Simulation summary

NbRh (space group Pmma), (001) surface plane, 14.4 Å film by PBEsol -> surface energy γ 2.56 J/m^2
BaTaSe₃ (space group P6₃/mmc), (10-10) surface plane, 6.1 Å film by GAM (remark: doubtful: it includes the strain energy of another functional's geometry) -> surface energy γ 0.18 J/m^2